Formula & System & Theory & Remark & Result \\
\hline
a single Ag adatom on Pt(111) under 1.5% of biaxial compression & - & r2SCAN+rVV10 & not checked against measurements; the program warned about an electronic state & adatom migration barrier for hopping in the most favorable direction 0.113 eV \\
amorphous ternary oxide containing gallium and zinc in a mole ratio of 2 to 1 & Ga atom (bonded to 4 O; 3.37 Å from the defect) at interstitial H (charge -1; as a hydroxyl; nearest metals Ga at 2.4 Å, Zn at 2.5 Å, Zn at 2.7 Å, Ga at 3.2 Å and Ga at 3.2 Å) & LAK on r2SCAN geometries & such values missed their lab check; a learned potential made the glass; metals trap two of the electrons & NQCC C_Q for Ga-71 9.7 MHz \\